Computed values

optB88-vdW gives HfNF (R-3m) an electron band mass of 0.99 m_0.
r²SCAN gives Mn5S4Se (Cm) (remark: not the ground state) an E_f of -1.0 eV per atom.
r²SCAN+rVV10 gives LaNi2Ga2 (I4/mmm, No. 139) an E_f of -0.5 eV per atom.
PBEsol gives InAl2 (R-3m) (remark: doubtful) a mean magnitude of the group velocity on the Fermi surface of 10.89 10⁵ m/s.
PBEsol predicts that ordered In0.2Al0.8P0.6As0.4 (R3m, No. 160) (remark: without LO-TO splitting) has a highest-frequency Γ mode without LO–TO splitting of 454 cm⁻¹.
PET-OMat-S (machine-learned potential) gives Hf2NiAg (Fm-3m, No. 225) a lowest Γ-point phonon frequency excluding acoustic modes (imaginary reported as negative) of 37.49 cm⁻¹.
optB88-vdW gives Zr2Ru (I4/mmm, No. 139) a density of states within about 0.2 eV of the Fermi energy of 0.932 states/eV per atom and a mean magnitude of the group velocity on the Fermi surface of 3.460 10⁵ m/s.
LDA gives Sn3TeSe5 (R3, No. 146) (+1.5% biaxial strain in the (0001) plane, other dimensions held) a total energy per atom referenced to zero strain of 4.486 meV/atom and a mean in-plane stress (negative in compression) of 1.868 GPa.
HSE06 predicts that In3Al2GaP6 (C2/m, No. 12) (remark: doubtful: the reference from which the result counts may be unsound) has an enthalpy of mixing ΔH_mix from the R-3m end members InAlP2 and InGaP2 of 1.499 meV/atom.
MACE-MPA-0 (machine-learned potential) predicts that NiAuAgIn (I-4m2) has an E_f of 0.0 eV per atom.
LDA gives magnesium boron nitride (Mg3BN3) (P4/mmm, No. 123) a shear modulus (VRH average) of 53.15 GPa, a VRH-averaged elastic modulus E of 140.1 GPa, a relative total energy (P63/mmc phase taken as zero) of 22.36 meV/atom, a Poisson's ratio νH in the Hill approximation of 0.318 and an aggregate compressional wave velocity VP of 8.293 km s⁻¹.
PBEsol predicts that Ti2V3CN4 (P-6m2) (on the lattice of Ti2Nb3CN4) has a mean nearest-neighbour distance of 2.159 Å and an average V-site bond length (6 nearest neighbors) of 2.159 Å.
LDA gives chalcopyrite cadmium germanium phosphide an E_f of -0.1 eV per atom. When it is measured, the formation enthalpy is -97.2 kJ/mol, or -0.252 eV/atom.
r²SCAN gives InHOS (P21/m) an average distance from S to the nearest atom of 2.257 Å.
HSE06 gives LuPt2Si2 (I4/mmm, No. 139) (remark: without LO-TO splitting) a highest-frequency Γ mode without LO–TO splitting of 467 cm⁻¹.
HSE06 predicts that Au2Ge2BiSb (Pm, No. 6) (+1% uniaxial strain along [001]) (remark: doubtful: it relaxed to a cell whose proportions differ from the given one's by over 8%) has a cell volume per atom of 23 Å³/atom.
PBEsol gives ordered CaSe0.5Te0.5 (R-3m, No. 166) a cell volume per atom of 28 Å³/atom.
HISS gives RhCu2In (Cmmm, No. 65) a computed VBM–CBM gap of 0.0 eV.
r²SCAN+rVV10+SOC predicts that Ga3N2As (P3m1, No. 156) (+2% biaxial strain in the (10-10) plane) (remark: doubtful) has a total energy per atom referenced to zero strain of 8.766 meV/atom.
r²SCAN+rVV10 gives ilmenite-type MnNiO3 (-2% biaxial strain in the (0001) plane) a net magnetic moment μ of 0.2 μB/atom. Experimentally, unstrained MnNiO3 (ilmenite, R-3) has a saturation moment per atom of 0.14 μB (approximate, per formula unit).
BLYP+D3(BJ)+SOC predicts that RbCdIrH6 (F-43m) has a hole eff. mass (directional harmonic avg.) of 5.993 m_0.
vdW-DF3-opt1 predicts that TaW2S2Se4 (P3m1, No. 156) has an E_f of -0.6 eV per atom.
r²SCAN predicts that Ba4BiTaO8 (Cmmm, No. 65) has a lowest Γ-point phonon frequency excluding acoustic modes (imaginary reported as negative) of -94.96 cm⁻¹, an ε∞ (isotropic average) of 4.544 and a long-wavelength index of refraction (isotropic average) of 2.132.
r²SCAN gives LiHfPtAl (F-43m, No. 216) an E_f of -1.0 eV per atom.